DFT results

PBEsol, for the best-conducting or the mean polarisation run on CaCu6Ge2 [P4/mmm, #123], wavelength: 555, thickness: 200 finished: energy of the lowest plasmon for the best-conducting or the mean polarisation = 14.19 eV
r2SCAN, for the best-conducting or the mean polarisation run on CCr2PrSi2 [P4/mmm, #123] (remark: above a zero of ε1 at 0.53 eV that is too damped to count) finished: energy of the lowest plasmon for the best-conducting or the mean polarisation = 16.96 eV